First-principles data

Crystal	Symmetry	Theory	∂Eg/∂p [meV/GPa]	Theoretical slope of Eg versus the natural logarithm of volume [eV]	Theoretical volume deformation potential of the minimum direct band gap [eV]	Inverse volume compressibility [GPa]
F4 Na1 Sb1	#14	r2SCAN+rVV10	-254	4.70	5.51	18.5